formula & system & functional & remark & relative weight of the specified vibration in the band [%] \\
\hline
hydroxylated α-cristobalite SiO2(101) (single silanols, 4.9 OH/nm²) & band of the bend of OH bonded to Hf and Si (mixed with the Si-O stretch of O bonded to Hf and Si; one mode per cell) at the reacting site after the step O-HfCl2(OH)* + H2O → O-HfCl(OH)2* + HCl (earlier: HfCl4 binds at O-H and loses Cl as HCl, then H2O replaces the grafted group's Cl with OH, releasing HCl), simulation cell of 1.6 nm² & r²SCAN+rVV10 & the product may have lower forms & 42 \\
β-Si3N4(0001) with surface densities of 6.0 nm⁻² for NH2 and 6.0 nm⁻² for NH & band of the antisymmetric Si-Cl stretch of Cl bonded to Si (mixed with the symmetric Si-N stretch of NH bonded to two Si; 2 modes per cell) at the reacting site after the step N-H* + SiCl4 → N-SiCl3* + HCl, simulation cell of 1.5 nm² & r²SCAN+rVV10 & the product may have lower forms; less sure, as it couples to atoms that were held & 64 \\